Calculations on the abstraction SnCl4(g) + H(g) → SnCl3(g) + HCl(g) with ωB97X-D3(BJ) yield a doublet TS entropy relative to isolated reactants (T = 298 K, p = 1 bar) of -76.7 J/(mol K) and a ZPE contribution to ΔH‡ relative to the separated reactants on the doublet surface of 1.9 kJ/mol.
Calculations on a single gas-phase pair of neutral P and Rh atoms (lowest-energy state found, with respect to the isolated atoms) with scalar-relativistic MP2 (remark: not checked against measurements) yield an interatomic potential energy U(r) at r = 0.5 Å of 1246.4 eV, an interatomic potential energy U(r) at r = 0.6 Å of 712.1 eV, an interatomic potential energy U(r) at r = 0.7 Å of 432.2 eV, an interatomic potential energy U(r) at r = 0.8 Å of 268.8 eV, an interatomic potential energy U(r) at r = 0.9 Å of 163.1 eV and an interatomic potential energy U(r) at r = 1 Å of 97.10 eV.
Calculations on wurtzite AlN with Mg on 8.33% of the cation sites and Zr on 8.33% of the cation sites ((0001) film at -3% biaxial strain, one quasi-random Al40Mg4Zr4N48 cell) with r²SCAN+rVV10 (remark: not checked against measurements) yield a static relative permittivity εr normal to c at constant strain of 8.32 and a static dielectric tensor component ε33 at fixed strain of 10.30.
With r²SCAN, we obtain for an In atom (bonded to 5 O; 3.41 Å from the defect) at an O vacancy holding one H (charge +1; as H on metal; the missing O was bonded to 2 Ga and 1 Zn; nearest metals Zn at 2.0 Å, Ga at 2.5 Å, Ga at 3.3 Å, In at 3.6 Å and In at 3.7 Å) in a-InGaZnO4 at a low density of 4.75 g/cm³ (remark: such values missed their lab check, which had only other elements; a learned potential made the glass; includes a lasting rearrangement of the glass) an indium-115 quadrupolar coupling C_Q of 256 MHz and an electric field gradient asymmetry parameter of 0.47.
Calculations on the reaction C2H5O* → C2H5* + O* at a full inhibitor layer of ethanol (bound by EtOH → C2H5O* + ½ H2; 4.7 per nm²) on clean (111) facet of Cu (1.48 nm² periodic slab model) with transition-state theory on optB88-vdW//r²SCAN+rVV10 (remark: r2SCAN+rVV10 missed its lab check on layers' densities and losses; the product can fall back, so it assumes a further step that takes 1 s; the products may lie far above their lowest places; with estimated vibrations) yield a log10 of the net rate per site in s⁻¹ at 150 °C, ignoring competing reactions of -10.1, a log10 of the net rate per site in s⁻¹ at 250 °C, ignoring competing reactions of -8.1, a log10 of the net rate per site in s⁻¹ at 350 °C, ignoring competing reactions of -6.8 and a log10 of the net rate per site in s⁻¹ at 450 °C, ignoring competing reactions of -5.8.
Calculations on one H2O molecule in amorphous SiO2 network (lowest-energy site in one cell, centered 2.94 Å from the nearest atom of the pristine glass, shortest contact H–O 2.23 Å) with r²SCAN on r²SCAN+rVV10 geometries (remark: not checked against measurements; a learned potential made the glass) yield an E_sol (vs. free gas, < 0 if bound) of -0.40 eV.
Calculations on the reaction [S]* + Hf(NO3)4 → NO3* + [S]Hf(NO3)3* at a full inhibitor layer of butanethiol (bound by BuSH → C4H9* + S* + ½ H2; 2.7 per nm²), less one molecule per cell, on clean (110) facet of W (surface cell area 1.48 nm², p = 10 Pa) with transition-state theory on r²SCAN+rVV10 (remark: not checked against measurements; an upper limit; other bonds change too; with estimated vibrations) yield a log10 of the net rate per site in s⁻¹ at 150 °C, ignoring competing reactions of 4.1, a log10 of the net rate per site in s⁻¹ at 250 °C, ignoring competing reactions of 4.0 and a log10 of the net rate per site in s⁻¹ at 350 °C, ignoring competing reactions of 4.0.
Calculations on a single gas-phase pair of neutral Mg and Mn atoms (lowest of the calculated electronic states) with scalar-relativistic r²SCAN yield a HOMO level at 0.45 Å separation of -5.28 eV, a HOMO level at 0.5 Å separation of -5.64 eV, a HOMO level at 0.6 Å separation of -5.81 eV, a HOMO level at 0.7 Å separation of -5.06 eV, a HOMO level at 0.8 Å separation of -3.83 eV and a HOMO level at 0.9 Å separation of -2.96 eV.
With r²SCAN ΔSCF on r²SCAN+rVV10 geometries, we obtain for an N atom (bonded to H and 2 Si) of gaseous hexamethyldisilazane (SiMe3(NHSiMe3)) (isolated molecule) a binding energy Eb of the nitrogen 1s level with respect to the vacuum level on a scale anchored to one measured peak of 403.11 eV, a N 1s binding energy shift relative to N bonded to 3 H in gas-phase NH3 of -2.41 eV, a N 1s CLS in the initial-state approximation, relative to N bonded to 3 H in an isolated NH3 molecule of -0.69 eV and a final-state relaxation contribution to the N 1s chemical shift from nitrogen bonded to 3 hydrogen atoms in the free NH3 molecule of -1.72 eV.
Calculations on the gas-phase reaction Ru(CO)3(tBu-dad) → Ru(CO)2(tBu-dad) + CO (tBu-dad: 1,4-di-tert-butyl-1,4-diazabutadiene) with a collision-limit estimate on ωB97M(2)//PBE0-D3(BJ) (remark: not checked against measurements; the functionals disagree widely; a ground state's spin is unsure) yield an upper limit of log10 k∞ (k∞ in s⁻¹) at 200 °C of -0.5, an upper limit of log10 k∞ (k∞ in s⁻¹) at 300 °C of 2.8 and an upper limit of log10 k∞ (k∞ in s⁻¹) at 400 °C of 5.1.
With rev-vdW-DF2//r²SCAN+rVV10, we obtain for the etch step *La + *OH + HBr(g) → *La-Br + H2O(g) (HBr turning OH into H2O) on hydroxylated hexagonal La2O3(0001), with 10.0 OH per nm² (in-plane supercell area: 1.20 nm2) (remark: not checked against measurements; a better way to the gas may need less; the surface has many forms, and lower ones may exist; the surface is metastable, as it has a lower form) an E_des of the gaseous product of 0.31 eV.
Calculations on the reaction [C5H7O2]* + MoOF4 → F* + [C5H7O2]MoOF3* at a full inhibitor layer of acetylacetone (enol) (bound by Hacac → C5H7O2* + ½ H2; 3.3 per nm²) on bare Mo(110) (1.54 nm² cell) with rev-vdW-DF2//r²SCAN+rVV10 (remark: not checked against measurements; from a constrained structure, not a true saddle) yield a TS energy relative to separated reactants of 0.17 eV.
Calculations on an O atom (bonded to 1 In, 1 Ga and 2 Zn; 3.44 Å from the defect) at an O vacancy (charge 0; the missing O was bonded to 2 Ga and 1 Zn; nearest metals Ga at 1.6 Å, Ga at 1.7 Å, Zn at 1.8 Å, Ga at 3.7 Å and Zn at 3.9 Å) in amorphous In-Ga-Zn oxide (In:Ga:Zn = 1:3:2) with r²SCAN (remark: such values missed their lab check; a learned potential made the glass) yield a NQCC C_Q for ¹⁷O of -1.65 MHz and an electric field gradient asymmetry parameter of 0.72.
With HSE06 on r²SCAN+rVV10 geometries, we obtain for Dy-doped α-PbO2-type TiO2 (2 Dy_Ti + 1 V_O per 16 f.u.) (most favorable arrangement found, no external stress) (remark: the same calculation in r2SCAN+rVV10 missed its lab check; the rutile cell is partly reconstructed; the rutile cell can't hold a distortion that may lower it; the α-PbO2-type cell is partly reconstructed; these methods wrongly put other TiO2 phases below rutile; the α-PbO2-type cell's phonons weren't tested) a relative energy (rutile = 0) of -33.4 meV per formula unit.
With optB88-vdW//rev-vdW-DF2, we obtain for an adlayer of ZrCp on Si-terminated ZrSi2(021) (axes c < a < b) (periodic surface cell of 1.53 square nanometres) (remark: not checked against measurements) an E_f per adsorbate at 0.7 nm⁻² (average, referenced to Zr(s), CH4(g) and H2(g)) of 2.77 eV, an E_f per adsorbate at 1.3 nm⁻² (average, referenced to Zr(s), CH4(g) and H2(g)) of 2.78 eV, an E_f per adsorbate at 2.0 nm⁻² (average, referenced to Zr(s), CH4(g) and H2(g)) of 2.86 eV, an E_f per adsorbate at 2.6 nm⁻² (average, referenced to Zr(s), CH4(g) and H2(g)) of 3.04 eV, an E_f per adsorbate at 3.3 nm⁻² (average, referenced to Zr(s), CH4(g) and H2(g)) of 3.31 eV and an E_f per adsorbate at 3.9 nm⁻² (average, referenced to Zr(s), CH4(g) and H2(g)) of 3.53 eV.
Calculations on the V_Ga defect in zinc-blende AsGa (space group No. 216) (spin-polarized, total moment 3 μB at charge state 0 and 2 μB at charge state -1) with HISS (remark: the spin is unsure; such values missed their lab check) yield a lattice relaxation energy in charge state 0, starting from the relaxed structure of charge state -1 of 0.24 eV, a HR factor, q = 0, starting at the q = -1 geometry of 24, an effective phonon frequency ħΩ for charge state 0 in the 0/-1 configuration coordinate diagram of 10 meV, a lattice relaxation energy in charge state -1, starting from the relaxed structure of charge state 0 of 0.37 eV, a HR factor, q = -1, starting at the q = 0 geometry of 28 and an effective phonon frequency ħΩ for charge state -1 in the 0/-1 configuration coordinate diagram of 13 meV.